Ba$_2$AuO$_2$F (R-3m) by r²SCAN => CBM effective mass 0.73 m_0
CsY$_2$TlTe$_4$ (P-6m2), -1.2% equibiaxial strain in (0001) by PBEsol => CBM effective mass 0.48 m_0
Ni$_2$S$_3$ (dinickel trisulfide) (R-3) by MACE-MPA-0 (machine-learned potential) => softest optical mode frequency at q = 0 (negative if unstable) 94.28 1/cm
Li2MgPbS4 (I-4) by HSE06 => calculated minimum vertical band gap 2.607 eV
CoPdNiSi$_6$ (P3m1) by WC => D(E) averaged from about 0.2 eV below to about 0.2 eV above E$_F$ 0.209 states/eV per atom
B8 aluminium arsenide, -2% equibiaxial strain in (0001) by r²SCAN => D(E) averaged from about 0.2 eV below to about 0.2 eV above E$_F$ 0.192 states/eV per atom, average v$_F$ 6.149 10⁵ m/s, mean in-plane stress σ$_∥$ (positive = tensile) -3.442 GPa
CoSc$_2$O (R-3m) by r²SCAN+rVV10 => D(E) averaged from about 0.2 eV below to about 0.2 eV above E$_F$ 0.691 states/eV per atom, average v$_F$ 2.997 10⁵ m/s
Cs2K2HfSe4 (C222) by LDA => average volume per atom 42.6 Å³/atom
In$_5$GaAlN$_7$ (R3m) by PBEsol => average volume per atom 11.5 Å³/atom
Ca$_4$H$_6$BrCl (C2/m), under uniaxial strain of -3% in the [010] direction by HSE06 => calculated band gap E$_g$ 2.55 eV
IrPb$_2$ (C2/m) by MACE-MPA-0 (machine-learned potential) => compression modulus 74 GPa
InGaSe$_2$ (P4/mmm) by PBEsol => compression modulus 61 GPa
KS (dipotassium disulfide) (P6$_3$/mmc), starting from the wurtzite structure by rSCAN => D(E) averaged from about 0.2 eV below to about 0.2 eV above E$_F$ 3.341 states/eV per atom, average v$_F$ 0.701 10⁵ m/s
fluorite-type PtSn$_2$, shear strain of +4.5% between the [110] and [001] directions by AM05 => calculated band gap E$_g$ 0.00 eV
Hf$_3$VRh$_4$ (I4/mmm) by PET-OMat-S (machine-learned potential) => average volume per atom 16.6 Å³/atom
CuV$_2$O$_6$ (copper(II) metavanadate) (P-1), -0.8% equibiaxial strain in (001) by PBEsol => average volume per atom 12.5 Å³/atom
VB$_4$ (Immm) by r²SCAN => D(E) averaged from about 0.2 eV below to about 0.2 eV above E$_F$ 0.298 states/eV per atom
LaIrSbO$_6$ (P312), (0001) plane strained biaxially by -4.5%, remaining dimensions unchanged by LDA (VWN) => D(E) averaged from about 0.2 eV below to about 0.2 eV above E$_F$ 0.634 states/eV per atom, spin polarization near E$_F$ -62.64 %, maximum atom-resolved spin moment 0.488 μ_B
Hf$_6$PtAl$_2$ (P-62m), under uniaxial strain of +1.6% in the [1-100] direction by PBEsol => D(E) averaged from about 0.2 eV below to about 0.2 eV above E$_F$ 0.863 states/eV per atom, strain-induced change in total energy 2.381 meV per atom, uniaxial stress σ (positive in tension) 2.515 GPa
GdSc2ZnN (P4/mmm) by r²SCAN => isotropic aggregate V$_S$ 3.344 km s⁻¹, Debye temperature derived from elastic moduli 415.4 K
Ti$_6$Tl$_2$O (Fm-3m) by SevenNet-0 (machine-learned potential) => softest optical mode frequency at q = 0 (negative if unstable) 75.62 1/cm
Ag$_2$CuInS$_4$ (I-42m), +0.8% equibiaxial strain in (001) by r²SCAN (remark: doubtful: the average over energy may be far from the value at the Fermi level itself, and can even change the other way) => D(E) averaged from about 0.2 eV below to about 0.2 eV above E$_F$ 0.704 states/eV per atom
MnGe (manganese monogermanide) (P6/mmm), treated as non-magnetic by HSE06 => D(E) averaged from about 0.4 eV below to about 0.4 eV above E$_F$ 0.641 states/eV per atom, total energy relative to the ferromagnetically initialized calculation 1586 meV per Mn atom
Hg$_3$Zn$_2$STe$_4$ (R3m) by HSE06 => average volume per atom 30.9 Å³/atom
NiCu$_4$Al$_2$ (R-3m) by r²SCAN (remark: doubtful: it includes the strain energy of another functional's geometry) => formation enthalpy -0.13 eV atom⁻¹
CaLaPt$_2$Si$_4$ (Amm2), fixed CaLaNi$_2$Si$_4$ cell by r²SCAN => D(E) averaged from about 0.2 eV below to about 0.2 eV above E$_F$ 0.335 states/eV per atom, Hill-averaged shear modulus G$_H$ 67.10 GPa, Young's modulus (Voigt–Reuss–Hill average) 178.6 GPa, Voigt-Reuss-Hill Poisson ratio ν$_{VRH}$ 0.331, longitudinal sound speed in the polycrystalline material 5.714 km s⁻¹, isotropic aggregate V$_S$ 2.872 km s⁻¹
K$_2$LiGaF$_6$ (Fm-3m) by PET-MAD-S 1.6 (machine-learned potential) => Hill-averaged shear modulus G$_H$ 30.65 GPa, Young's modulus (Voigt–Reuss–Hill average) 77.56 GPa, C$_{11}$ 80.99 GPa, C$_{12}$ 42.13 GPa, C$_{44}$ 41.60 GPa, Voigt-Reuss-Hill Poisson ratio ν$_{VRH}$ 0.265
Ba$_4$Sr$_6$CoPd (Pmmm) by MACE-MPA-0 (machine-learned potential) => Hill-averaged shear modulus G$_H$ 7.36 GPa, Young's modulus (Voigt–Reuss–Hill average) 18.83 GPa, Voigt-Reuss-Hill Poisson ratio ν$_{VRH}$ 0.280, longitudinal sound speed in the polycrystalline material 2.623 km s⁻¹, isotropic aggregate V$_S$ 1.451 km s⁻¹, Debye temperature derived from elastic moduli 131.4 K
Sc$_4$IrNi$_2$Zn (R-3m), under uniaxial strain of -1% in the [1-100] direction by r²SCAN => D(E) averaged from about 0.2 eV below to about 0.2 eV above E$_F$ 0.576 states/eV per atom, strain-induced change in total energy 0.795 meV per atom, uniaxial stress σ (positive in tension) -1.443 GPa
Ta$_6$FeBi$_2$ (P-62m) by r²SCAN => softest optical mode frequency at q = 0 (negative if unstable) -26.54 1/cm
SrCaIrRh$_3$ (R3m), +1% equibiaxial strain in (11-20) by vdW-DF => D(E) averaged from about 0.2 eV below to about 0.2 eV above E$_F$ 1.052 states/eV per atom
PtTi4Al5 (P4/m), -1.2% uniaxial strain along [001] by EAM (force field) (remark: doubtful: it relaxed to a cell whose proportions differ from the given one's by over 8%) => average volume per atom 17.2 Å³/atom